Calculated properties

orthorhombic Nb2WVSe8 (Cmmm)
functional: AM05
remark: doubtful: it includes the strain energy of another functional's geometry
enthalpy of formation: -0.4 eV/atom

monoclinic Cu2HgAl2S5 (Cc)
functional: DFT-PBEsol
remark: doubtful: the gap is so narrow that the bands may be inverted
electron effective mass: 0.13 m₀